DFT results

Formula & Space group & Case & Method & Remark & Result \\
\hline
hydroxylated m-HfO2(-111) (2.3 terminal OH and 2.3 μ-OH per nm²) & - & band of the bend of OH bonded to two Hf (the lower in wavenumber of 2 such; 2 modes per cell) at the reacting site before the step O-H* + Hf(OMe)4 → O-Hf(OMe)3* + MeOH, cell area 1.3 nm² & rev-vdW-DF2 & such values missed their lab check in r2SCAN+rVV10 & harmonic wavenumber (intensity-weighted mean) 939 cm-1 \\
clean Si(111)-2×2 with adatoms & - & band of the Si-B stretch of BH2 bonded to Si (mixed with the motion of the slab's own bonds; one mode per cell) at the reacting site after the step BH3(g) → BH2* + H* (at an adatom and the nearest rest atom (bare Si and bare Si)), 1.5 nm² cell & rev-vdW-DF2 & the product may have lower forms & harmonic wavenumber 641 cm-1 \\
low-cristobalite SiO2(101) (single-silanol coverage: 4.9 nm⁻²) & - & band of the bend of OH bonded to Si (mixed with the Si-O stretch of OH bonded to Si; one mode per cell) at the reacting site before the step O-SiH3* + H2O → O-SiH2(OH)* + H2 (earlier: SiH3(NiPr2) binds at O-H and loses NiPr2 as HNiPr2), cell area 1.6 nm² & r2SCAN+rVV10 & such values missed their lab check in r2SCAN+rVV10 & harmonic wavenumber 880 cm-1 \\
H-terminated Si0.5Ge0.5(100)-(2×1) (one H per dimer atom) & - & band of the Ge-H stretch of GeH bonded to Ge and two Si (one mode per cell) at the reacting site after the step Si-H* + HfCl4 → Si-HfCl3* + HCl, cell area 1.2 nm² & DFT (PBEsol) & one random arrangement of the alloy; the product may have lower forms & harmonic wavenumber 2016 cm-1 \\
4H-silicon carbide & P63mc & vanadium replacing silicon next to a silicon antisite on the carbon site, 4H polytype, charge +2, Cs symmetry, local vibrational mode: the 3rd highest of 5, mostly of atoms other than the defect's Si, in a phonon gap & r2SCAN meta-GGA & its lab check passed, but had no case like this & harmonic wavenumber 687 cm-1 \\
bare β-Si3N4(0001) & - & band of the antisymmetric Si-N stretch of N bonded to Hf and two Si (3 modes per cell) at the reacting site after the step HfCl4 → HfCl3* + Cl*, 1.5 nm² cell & r2SCAN+rVV10 & such values missed their lab check in r2SCAN+rVV10; the product may have lower forms & harmonic wavenumber (intensity-weighted mean) 969 cm-1 \\
beta-gallium oxide & - & hydrogen in an interstitial position next to germanium replacing gallium (H_i–Ge_Ga), charge 0, at a 4-fold site of Ga, C1 symmetry, local vibrational mode: the 3rd highest of 3, a bend or wag of H across its bonds to Ge and Ga & PBEsol at r2SCAN's lattice & - & harmonic wavenumber 1045 cm-1 \\
hydroxylated α-Al2O3(0001) slab bearing 15.3 bridging OH per square nanometer of surface & - & band of the antisymmetric N-C stretch of CH3 bonded to N (mixed with the bend of OH bonded to two Al; rock of CH3 bonded to N; one mode per cell) at the reacting site after the step O-H* + SiMe2(NMe2)2 → O-SiMe2(NMe2)* + HNMe2, cell area 1.4 nm² & r2SCAN+rVV10 & such values missed their lab check in r2SCAN+rVV10; the product may have lower forms & harmonic wavenumber 1199 cm-1 \\
gaseous VO2F⁺ & - & doublet, cation of: fluorodioxovanadium & ωB97X-D3(BJ) & - & harmonic wavenumber (mode 1 of 6 in ascending order) 193 cm-1; harmonic wavenumber (mode 2 of 6 in ascending order) 255 cm-1; harmonic wavenumber (mode 3 of 6 in ascending order) 278 cm-1; harmonic wavenumber (mode 4 of 6 in ascending order) 639 cm-1; harmonic wavenumber (mode 5 of 6 in ascending order) 861 cm-1; harmonic wavenumber (mode 6 of 6 in ascending order) 1090 cm-1 \\
hydrogen-terminated germanium (100)-(2×1) with one hydrogen atom at each end of every dimer & - & gain peak (mostly the rock of CH3 bonded to N; the highest in wavenumber of 3 such) in the infrared difference spectrum (after less before, reacting groups only, field normal to the surface, 20 cm-1 line width) of the step Ge-H* + Hf(NMe2)4 → Ge-Hf(NMe2)3* + HNMe2, cell area 1.3 nm² & r2SCAN+rVV10 & the product may have lower forms & harmonic wavenumber 1287 cm-1 \\